First-principles data

monoclinic YScS₂ (Cm) / MACE-MPA-0 (machine-learned potential) / highest zone-centre vibration of the computed cell 301.4 cm⁻¹
orthorhombic Ag₂In₃Sn (Fmm2) / GGA-PBEsol (remark: doubtful: the k-mesh, or the interpolation on it, may be too coarse) / highest zone-centre vibration of the computed cell 178.1 cm⁻¹
tetragonal TlInSeBr₆ (I-4) / PET-OMat-S (machine-learned potential) / highest zone-centre vibration of the computed cell 202.2 cm⁻¹
CaCu2Se2 (C2/m) / GGA-PBEsol / highest zone-centre vibration of the computed cell 222.4 cm⁻¹
hexagonal ZrZnIn (P6₃/mmc) / PET-MAD-S 1.6 (machine-learned potential) / highest zone-centre vibration of the computed cell 218.2 cm⁻¹
monoclinic CuAlW₂O₈ (C2/c) / r2SCAN meta-GGA / highest zone-centre vibration of the computed cell 897.8 cm⁻¹
monoclinic InGaScAsS₃ (Cm) / r²SCAN+D3(BJ)-ATM / highest zone-centre vibration of the computed cell 409.4 cm⁻¹
tetragonal Li₂MnSnSe₄ (I-4), +3% biaxial strain in the (001) plane, other dimensions held / r2SCAN meta-GGA / highest zone-centre vibration of the computed cell 307.6 cm⁻¹ / largest spin moment on one atom 4.453 μB / energy relative to the unstrained cell 9.145 meV/atom / mean in-plane stress, positive in tension 1.796 GPa
tetragonal In₂BiP (P-4m2) / r2SCAN meta-GGA / highest zone-centre vibration of the computed cell 273.1 cm⁻¹ / energy of mixing from InP and InBi in the F-43m structure 84.56 meV/atom
monoclinic CsBiO₂ (C2/c) / r2SCAN meta-GGA / highest zone-centre vibration of the computed cell 566.5 cm⁻¹
WC-type ZrSe / GGA-PBEsol / highest zone-centre vibration of the computed cell 254.2 cm⁻¹
monoclinic HfOI₂ (Cm) / HSE06+D3(BJ) / highest zone-centre vibration of the computed cell 492.2 cm⁻¹
monoclinic ordered ZnSnSb₁.₅P₀.₅ (C2) / r2SCAN meta-GGA / highest zone-centre vibration of the computed cell 314.1 cm⁻¹ / energy of mixing from ZnSnP2 and ZnSnSb2 in the I-42d structure 22.52 meV/atom
chalcopyrite lithium indium telluride / HISS / highest zone-centre vibration of the computed cell 321.3 cm⁻¹
monoclinic Cd₃Al₃Sb₃S₂O (Cm) / r2SCAN meta-GGA / highest zone-centre vibration of the computed cell 652.6 cm⁻¹ / energy of mixing from CdAlSbS and CdAlSbO in the R3m structure 4.021 meV/atom
orthorhombic K₂OsO₂Br₂Cl₂ (Fmmm) / GGA-PBEsol / highest zone-centre vibration of the computed cell 917.6 cm⁻¹